1. aluminum (111) surface with a quarter of its top-layer atoms replaced by copper: RPBE (remark: the added element's arrangement is assumed) work function Φ 3.94 eV
2. Co (Fm-3m, No. 225), (132)-oriented surface, unreconstructed (111) vicinal: GGA-PBEsol (remark: not checked against measurements) work function Φ 4.50 eV [measured: Co (fcc, Fm-3m): work function 5 eV]
3. Mo (Im-3m), cleavage through a sheet of Te on Mo sites in the (100) plane, 2.52 Te per nm² or 1 per 4 primitive cells of the plane, neutral cell, cut between atomic planes 1.58 Å apart, with Te on the relaxed surface after cleaving: r²SCAN (remark: r2SCAN probably overstates the clean faces' magnetism) work function Φ (of the face with Te) 3.47 eV